DFT results

SnHfO4(100) surface [P2/m] by r²SCAN -> surface energy 1.45 J/m²
La7Se10 [P-1] by r²SCAN -> formation energy -2.26 eV per atom
RhB8 [P-3m1] by r²SCAN -> shear modulus 122 GPa, Young's modulus 309 GPa
Sc7Bi8PbTe24 [R3m] by r2SCAN+rVV10 -> density 6.64 g/cm³, energy above competing phases 39 meV/atom, cohesive energy 3.58 eV/atom, states at Fermi level 0.13 per eV per atom
SrCa2O3 [P-3m1] by HSE06 -> calculated least direct gap 5.22 eV, calculated band gap with spin-orbit coupling 4.89 eV
Bi3Te2Se(0001) surface [P-3m1] by r2SCAN+D4 -> surface energy 0.12 J/m²
InSc3Bi4O16(11-2) surface [P2] by r²SCAN -> surface energy 1.06 J/m²
Bi3Ca5 [P6_3/mcm] by r2SCAN+rVV10 -> shear modulus 26 GPa, Young's modulus 64 GPa
NiAcC2 [Cc] by r²SCAN -> calculated band gap 0.00 eV
KBa6MgBi3Te3 [R3] by r2SCAN+rVV10 -> formation energy -1.43 eV per atom
AlLiCs2As2 [Ibam] by r2SCAN+rVV10 -> binding energy of the indirect exciton with the ions' screening 0.1361 eV, binding energy of the lowest exciton with the ions' screening 0.1361 eV, radius of the lowest exciton with the ions' screening 5.8 Å, share by which the ions weaken the binding of the lowest exciton, be it direct or indirect 34 %, phonon energy under which nine tenths of the ions' screening lies 39 meV
Co47Si23BH [Pm] by r²SCAN -> volume 10.3 Å³ per atom
Cs2GaAlSe4 [C2], (010) surface by r²SCAN -> surface energy 0.10 J/m²
Ti3BN [P2_1/m] by r²SCAN -> volume 11.7 Å³ per atom
Mo3MnMgO8 [P6_3mc] by r2SCAN+U -> density 5.64 g/cm³, energy above competing phases 67 meV/atom
Ni7Pr(001) surface [C2/m] by RPBE -> adsorption energy of O by RPBE -0.85 eV
SrMgGe [Pnma] by r2SCANh -> formation energy -0.64 eV per atom
Ba5Ge3 [P4/ncc] by r²SCAN -> formation energy -0.65 eV per atom
OsTh2La2Na [P-3m1] by PBEsol -> bulk modulus 26 GPa
A15 Nb3Te, O_i by r²SCAN -> change of the cell's net moment with one O atom added 0.00 μB
Cu9K [P-31m] by r2SCAN+rVV10 -> volume 16.0 Å³ per atom
Al2Pb4O7 [P-3] by r²SCAN -> distance from the electrons' edge to the other spin's 0.00 eV, electrons' distance to the next band at their edge 1.82 eV, holes' least distance to the next band, among the states near their edge 0.76 eV, hole mass in the lightest direction 0.50 mₑ, hole mass in the heaviest direction 0.66 mₑ, distance from the holes' edge to the other spin's 0.00 eV
ZrEu4N4(010) surface [C2/c] by r²SCAN -> surface energy 0.67 J/m²
PtLaP [P-6m2] by r²SCAN -> net magnetic moment 0.00 μB per atom
NiCo3(001) surface [P4/nmm], slab: large by r²SCAN -> adsorption energy of H2O by r2SCAN -0.55 eV, adsorption energy of NH3 by r2SCAN -0.94 eV, adsorption energy of H2O less that of NH3 by r2SCAN 0.39 eV
ZnBi2S4 [Fd-3m] by r²SCAN -> bulk modulus 67 GPa
weberite-type TaY3O7 [C222_1] by r²SCAN -> depth of the self-trapped electron's level 2.05 eV, electron self-trapping energy 0.84 eV
Au4Cu [R-3m] by r²SCAN -> density 17.15 g/cm³, energy above competing phases 28 meV/atom, cohesive energy 3.52 eV/atom, states at Fermi level 0.28 per eV per atom
AsTeS2 [P1] by G0W0@r2SCAN (with r2SCAN's spin-orbit coupling added) -> calculated least direct gap by G0W0 with spin-orbit coupling 1.87 eV, calculated excess of the least direct gap over the band gap by G0W0 with spin-orbit coupling 0.08 eV
LiCuAl [P3m1], (0001) surface by PBEsol -> surface energy 0.86 J/m²
CoFe2Ta2TiAs3 [Imm2] by r²SCAN -> shear modulus 106 GPa, Young's modulus 269 GPa
ThAlNa2HO4 [I4/mcm] by PBEsol -> shear modulus 51 GPa, Young's modulus 129 GPa